Ba3CoPu2O9 (P-3m1, no. 164)
functional: r2SCAN+U
computed least direct gap: 1.06 eV
computed band gap with spin-orbit coupling: 1.03 eV

Ca3ScSe4 (Cmmm, no. 65)
functional: hybrid DFT (HSE06)
sizes of the largest moments within atomic spheres (Sc): 0.25 μB